Compound  Space group  System  Theory  Remark  Result  experiment
Sc2Ru  P4/mmm  -  r2SCAN  doubtful  mean distance to the closest neighbouring atom 2.813 Å  -
InAl2GaAsPSb2  P1  2 + 2 superlattice  r2SCAN  -  computed band gap Eg 1.2 eV  -
columbite-type SnO2  -  -  HSE06  -  absorption edge at α = 10 μm⁻¹ 4.946 eV; power reflection coefficient at 589 nm 10.39 %; index of refraction at 589 nm 1.951; Im(ñ) at 589 nm 0.000; index of refraction at 193 nm 2.169; Im(ñ) at 193 nm 0.361  SnO2 (P42/mnm): refractive index = 1.997 (at 589 nm)
Pb3SnSe4  No. 25  -  WC  -  heat of formation -0.6 eV atom⁻¹  -